At the scalar-relativistic CCSD(T) level, a neutral N atom interacting with a neutral Zr atom in vacuum (lowest electronic state found, relative to the separate atoms) (remark: not checked against measurements) shows an interaction energy (0.7 Å apart) of 202.5 eV, an interaction energy (0.9 Å apart) of 65.31 eV, an interaction energy (1 Å apart) of 35.15 eV, an interaction energy (1.1 Å apart) of 17.59 eV, an interaction energy (1.2 Å apart) of 7.227 eV and an interaction energy (1.3 Å apart) of 1.050 eV.